Simulation summary

formula	symmetry	case	method	remark	result
MoSi₂	#139	Ga interstitial	r2SCAN	not checked against measurements; may not be converged with the cell's size; it pushes an atom of Si off its site	E_sol(Ga) vs. bulk Ga 5.46 eV
an extra Zr atom in amorphous Si3N4	-	charge +3, Fermi level at mid-gap, mean over cells' lowest sites	PBEsol on r2SCAN geometries	not checked against measurements; a learned potential made the glass; the guest binds to a flaw of the glass in some cells	E_sol vs. bulk Zr 1.43 eV; formation energy with μ_Zr set to the energy of an isolated Zr atom -5.36 eV
Ti_i in CDO (SiCOH), CH3/Si = 2/3	-	charge 0, mean over cells' lowest sites	r2SCAN+rVV10 on r2SCAN geometries	not checked against measurements; the glass is a bond-switching model	E_sol vs. bulk Ti 2.10 eV; formation energy with μ_Ti set to the energy of an isolated Ti atom -2.77 eV
RhSi	Pnma	Na on Rh's site	PBEsol on r2SCAN geometries	not checked against measurements	Na impurity formation energy, referenced to bulk Na and bulk Rh 3.78 eV
NiSi₂	#225	H at a vacancy trap on the Si sublattice, H next to 1 Ni and 1 Si, including the vacancy's formation, H taken from H2 gas, removed Si referred to the pure element	r2SCAN+rVV10 on rescaled r2SCAN geometries	not checked against measurements	heat of solution without zero-point correction 0.79 eV; ΔE_sol (with r2SCAN ZPE correction) 0.84 eV
non-crystalline Y₂O₃	-	one N2 molecule, at one cell's lowest site, centred 1.41 Å from the nearest atom of the undisturbed glass, closest contact N to O 2.51 Å	PBE0-D3(BJ) on r2SCAN+rVV10 geometries	not checked against measurements; a learned potential made the glass; bonds of the glass change; counted from a lower form of the glass	solution energy E_sol (gas-phase reference, negative = bound) 0.51 eV
non-crystalline As₂Se₃	-	one Ar atom, at one cell's lowest site, centred 2.79 Å from the nearest atom of the undisturbed glass, closest contact Ar to Se 3.57 Å	PBE0-D3(BJ) on r2SCAN+rVV10 geometries	not checked against measurements; a learned potential made the glass	solution energy E_sol (gas-phase reference, negative = bound) -0.18 eV
Ti dissolved interstitially in a-SiCN:H with 21% H	-	charge +4, Fermi level at mid-gap, mean over cells' lowest sites	PBEsol on r2SCAN geometries	not checked against measurements; the glass is a bond-switching model; the guest binds to a flaw of the glass in some cells; the glass settled further in some cells	E_sol vs. bulk Ti 3.19 eV; formation energy with μ_Ti set to the energy of an isolated Ti atom -2.63 eV
NbC	#225	substitutional Pd impurity at the C site, rich limits set by the pure elements or spontaneous vacancies, ignoring other compounds	r2SCAN	not checked against measurements	solution energy of Pd under Nb-rich conditions, relative to bulk Pd 3.02 eV; solution energy of Pd under C-rich conditions, relative to bulk Pd 3.08 eV
Ta₂N	#162	Ga interstitial	r2SCAN	not checked against measurements; it pushes an atom of N off its site	E_sol(Ga) vs. bulk Ga 5.45 eV
ZrSi₂	#63	substitutional Rh impurity at the Si site, the lowest of the inequivalent sites, rich limits set by the pure elements or spontaneous vacancies, ignoring other compounds	PBEsol on r2SCAN geometries	not checked against measurements	solution energy of Rh under Zr-rich conditions, relative to bulk Rh -1.39 eV; solution energy of Rh under Si-rich conditions, relative to bulk Rh -0.25 eV
non-crystalline GeSe₂	-	one Kr atom, at one cell's lowest site, centred 3.64 Å from the nearest atom of the undisturbed glass, closest contact Kr to Se 3.75 Å	r2SCAN+rVV10	not checked against measurements; a learned potential made the glass	solution energy E_sol (gas-phase reference, negative = bound) -0.27 eV; zero-point energy (ZPE) contribution to the energy of solution 0.01 eV
an extra Ag atom in hydrogenated amorphous silicon carbonitride (SiCN:H) with 21% H	-	charge -1, Fermi level at mid-gap, mean over cells' lowest sites	r2SCAN+rVV10 on r2SCAN geometries	not checked against measurements; the glass is a bond-switching model; the guest binds to a flaw of the glass in some cells; the glass settled further in some cells	E_sol vs. bulk Ag 1.19 eV; formation energy with μ_Ag set to the energy of an isolated Ag atom -1.98 eV
non-crystalline Al₂SiO₅	-	one Kr atom, at one cell's lowest site, centred 2.91 Å from the nearest atom of the undisturbed glass, closest contact Kr to O 3.01 Å	PBE0-D3(BJ) on r2SCAN+rVV10 geometries	not checked against measurements; a learned potential made the glass	solution energy E_sol (gas-phase reference, negative = bound) -0.20 eV
Pd2Si	P-62m	Ca on Pd's site, the lowest of the inequivalent sites, rich limits set by the pure elements or spontaneous vacancies, ignoring other compounds	r2SCAN	not checked against measurements	solution energy of Ca under Pd-rich conditions, relative to bulk Ca 0.03 eV; solution energy of Ca under Si-rich conditions, relative to bulk Ca -1.01 eV
ZrN	Fm-3m	interstitial O, most stable site, O next to 4 Zr and 4 N, O taken from O2 gas	r2SCAN+rVV10 on rescaled r2SCAN geometries	not checked against measurements	heat of solution without zero-point correction -0.90 eV; ΔE_sol (with r2SCAN ZPE correction) -0.83 eV
MoC	#187	substitutional Sn impurity at the C site, rich limits set by the pure elements or spontaneous vacancies, ignoring other compounds	PBEsol on r2SCAN geometries	not checked against measurements	solution energy of Sn under Mo-rich conditions, relative to bulk Sn 7.79 eV; solution energy of Sn under C-rich conditions, relative to bulk Sn 8.24 eV
TiTaN₂	#141	substitutional Pt impurity at the Ta site, an ordered alloy	optB86b-vdW on r2SCAN geometries	not checked against measurements	Pt impurity formation energy, referenced to bulk Pt and bulk Ta 4.79 eV
single interstitial Ru atom in a-SrTiO₃	-	charge +4, Fermi level at mid-gap, mean over cells' lowest sites	PBEsol on r2SCAN geometries	not checked against measurements; a learned potential made the glass; this method may prefer other sites	E_sol vs. bulk Ru 3.12 eV; formation energy with μ_Ru set to the energy of an isolated Ru atom -4.65 eV
Ru₂Al₃	#139	substitutional vanadium impurity at the Ru site	optB86b-vdW on r2SCAN geometries	not checked against measurements	V impurity formation energy, referenced to bulk V and bulk Ru 1.49 eV
W	#223	P interstitial, most stable site, P next to 5 W, P taken from P2 gas	PBEsol on rescaled r2SCAN geometries	not checked against measurements	heat of solution without zero-point correction 2.55 eV; ΔE_sol (with r2SCAN ZPE correction) 2.61 eV
WC	P-6m2	interstitial N, most stable site, N takes a site of C and pushes that atom out, N next to 1 C, host C displaced off the lattice sites, N taken from NH3 with release of H2	PBEsol on rescaled r2SCAN geometries	not checked against measurements	heat of solution without zero-point correction 4.96 eV; ΔE_sol (with r2SCAN ZPE correction) 4.61 eV
single interstitial Ir atom in a-TiO₂	-	charge +3, Fermi level at mid-gap, mean over cells' lowest sites	r2SCAN	not checked against measurements; a learned potential made the glass	E_sol vs. bulk Ir 0.08 eV; formation energy with μ_Ir set to the energy of an isolated Ir atom -7.03 eV
single interstitial Ir atom in a-AlN	-	charge +1, Fermi level at mid-gap, mean over cells' lowest sites	PBEsol on r2SCAN geometries	not checked against measurements; a learned potential made the glass; the glass settled further in some cells	E_sol vs. bulk Ir 2.63 eV; formation energy with μ_Ir set to the energy of an isolated Ir atom -5.74 eV
Fe dissolved interstitially in a-SiCN:H with 39% H	-	charge +3, Fermi level at mid-gap, mean over cells' lowest sites	DD-PBE0 on r2SCAN geometries	not checked against measurements; the glass is a bond-switching model; charge or spin leaves the guest in some cells; an electronic state is unsure; the glass settled further in some cells; this method may prefer other sites	formation energy with μ_Fe set to the energy of an isolated Fe atom 3.04 eV
TiAl₃	#139	substitutional Os impurity at the Al site, the lowest of the inequivalent sites, rich limits set by the pure elements or spontaneous vacancies, ignoring other compounds	r2SCAN	not checked against measurements	solution energy of Os under Ti-rich conditions, relative to bulk Os -0.12 eV; solution energy of Os under Al-rich conditions, relative to bulk Os 0.46 eV
W2C	P-31m	Sc on W's site	r2SCAN	not checked against measurements	Sc impurity formation energy, referenced to bulk Sc and bulk W -1.69 eV
single interstitial Pd atom in a-InGaZnO₄	-	charge +2, Fermi level at mid-gap, mean over cells' lowest sites	HSE06 on r2SCAN geometries	not checked against measurements; a learned potential made the glass	formation energy with μ_Pd set to the energy of an isolated Pd atom -3.65 eV
single interstitial Ir atom in a-GeS₂	-	charge 0, mean over cells' lowest sites	PBEsol on r2SCAN geometries	not checked against measurements; a learned potential made the glass; the guest binds to a flaw of the glass in some cells	E_sol vs. bulk Ir -0.17 eV; formation energy with μ_Ir set to the energy of an isolated Ir atom -8.54 eV
an extra Hf atom in amorphous Si3N4	-	charge +2, Fermi level at mid-gap, mean over cells' lowest sites	r2SCAN	not checked against measurements; a learned potential made the glass; the guest binds to a flaw of the glass in some cells	E_sol vs. bulk Hf 0.49 eV; formation energy with μ_Hf set to the energy of an isolated Hf atom -5.88 eV
Ni₂Al₃	#164	I at a vacancy trap on the Al sublattice, the lowest of the inequivalent Al sites, I next to 5 Ni and 6 Al, including the vacancy's formation, I taken from HI with release of H2, removed Al referred to the pure element	r2SCAN+rVV10 on rescaled r2SCAN geometries	not checked against measurements	heat of solution without zero-point correction 3.24 eV; ΔE_sol (with r2SCAN ZPE correction) 3.26 eV
Au dissolved interstitially in a-SiCN:H with 39% H	-	charge +1, Fermi level at mid-gap, mean over cells' lowest sites	DD-PBE0 on r2SCAN geometries	not checked against measurements; the glass is a bond-switching model	formation energy with μ_Au set to the energy of an isolated Au atom -0.78 eV